B1 Se1 [R3m, rhombohedral], two-dimensional crystal, 4 layers | r2SCAN+D3(BJ) (remark: doubtful) | CBM depth below vacuum: 3.1 eV